Computed values

Within DFT (r2SCAN), magnesium lead phosphide (MgPbP₂) [I-42d] (remark: without LO-TO splitting) is found to have an ω_max(Γ) of 359 1/cm.